Simulation summary

With r²SCAN ΔSCF on HSE06 geometries, we obtain for an O atom (bonded to 1 H at 0.97 Å and 2 Hf at 2.08 to 2.10 Å; bonded to the added H; 1.6 Å into the amorphous HfO2 from the SiO2/HfO2 interface nearest the channel's lower face) at interstitial H (charge +1; 1.0 Å into the amorphous HfO2 from the SiO2/HfO2 interface nearest the channel's lower face) in a stack of HfO2/SiO2 on Si(110) (remark: atoms' shifts narrowly missed their lab check; one small model of the interface) a ΔEB(O 1s) relative to the same atom in the defect-free system of 2.65 eV.